Q: What does transition-state theory on RPBE with r2SCAN+rVV10's prefactor give for a single Sb atom adsorbed at the B step edge (triangular microfacet) of Ag(111) (remark: the same calculation in r2SCAN+rVV10 missed its lab check on barriers)?
A: The single-path rate of adatom descent at the step via the hopping mechanism at 25 °C is 390 s⁻¹, the single-path rate of adatom descent at the step via the hopping mechanism at 100 °C is 34000 s⁻¹, the single-path rate of adatom descent at the step via the hopping mechanism at 250 °C is 5.5e+06 s⁻¹ and the single-path rate of adatom descent at the step via the hopping mechanism at 400 °C is 9.3e+07 s⁻¹.